Al2GaSb2As (P3m1, no. 156) | LDA | calculated E_gap (HOMO-LUMO): 0.000 eV
MoSe2 (molybdenum diselenide), P_{Se} in a sheet, 12.5% P | r²SCAN | calculated E_gap (HOMO-LUMO): 0.000 eV